[DFT-r2SCAN] tetragonal Mn₃CoGa₄ [P4/mmm], in the unit cell of Mn₃CoAl₄ (remark: doubtful): density of states within about 0.2 eV of the Fermi level = 0.510 states/eV per atom, spin polarisation near the Fermi level = -12.83 %, largest spin moment on one atom = 3.080 μB
[DFT-r2SCAN] orthorhombic V₂IrRh [Cmmm], under +1.8% shear between [100] and [001]: density of states within about 0.2 eV of the Fermi level = 0.535 states/eV per atom, energy relative to the unstrained cell = 1.038 meV/atom, shear stress = 1.360 GPa
[DFT-r2SCAN] rhombohedral Hf₂V₃Fe [R3̄m]: density of states within about 0.2 eV of the Fermi level = 0.941 states/eV per atom
[HSEsol] orthorhombic BaPtAl₂ [Cmcm]: density of states within about 0.2 eV of the Fermi level = 0.478 states/eV per atom
[DFT-PBEsol] orthorhombic Au₄Hg₃ [Immm]: density of states within about 0.2 eV of the Fermi level = 0.293 states/eV per atom
[DFT-PBEsol] trigonal Cs₂NaVI₆ [P3̄m1]: density of states within about 0.2 eV of the Fermi level = 0.704 states/eV per atom, spin polarisation near the Fermi level = 100 %, largest spin moment on one atom = 1.930 μB
[DFT-r2SCAN] tetragonal ZnAl₂GeO₆ [P4/mmm]: density of states within about 0.2 eV of the Fermi level = 0.159 states/eV per atom
[DFT-PBEsol] trigonal RuCo₂NiGe₂ [P3m1], in the unit cell of RuCo₂NiSi₂: density of states within about 0.2 eV of the Fermi level = 0.772 states/eV per atom, spin polarisation near the Fermi level = -22.27 %, largest spin moment on one atom = 0.380 μB, magnetocrystalline anisotropy (positive for an easy axis) = -0.011 meV/atom, magnetocrystalline anisotropy per volume (positive for an easy axis) = -0.154 MJ/m³, orbital moment of the most magnetic element = 0.006 μB
[DFT (LDA)] rhombohedral Pd₃AgCu₂Au₂ [R3m]: density of states within about 0.2 eV of the Fermi level = 0.381 states/eV per atom
[DFT-PBEsol] PtPdHgIn [Pmmm], at 8 GPa: density of states within about 0.2 eV of the Fermi level = 0.426 states/eV per atom, mean Fermi velocity = 6.693 10⁵ m/s
[MGGAC] Hf3Zr3CoBi2 [P-62m], -0.5% biaxial strain in the (0001) plane: density of states within about 0.2 eV of the Fermi level = 0.668 states/eV per atom
[PBEsol+SOC] cubic V₇Ru [Im3̄m]: density of states within about 0.2 eV of the Fermi level = 1.368 states/eV per atom
[DFT-HSE06] cubic TbMn₄Au [F4̄3m] (remark: not the ground state): density of states within about 0.2 eV of the Fermi level = 0.309 states/eV per atom, spin polarisation near the Fermi level = -1.86 %, largest spin moment on one atom = 5.807 μB
[DFT (LDA)] cubic MgZr₃C [Pm3̄m]: density of states within about 0.2 eV of the Fermi level = 0.572 states/eV per atom
[r2SCAN+rVV10] tetragonal V₅W₂Cr [I4/mmm]: density of states within about 0.2 eV of the Fermi level = 1.097 states/eV per atom
[DFT (LDA)] ZrAl3-type Pd₃In, (001) biaxial strain, ε = -0.5% (remark: doubtful: the average over energy may be far from the value at the Fermi level itself, and can even change the other way): density of states within about 0.2 eV of the Fermi level = 0.447 states/eV per atom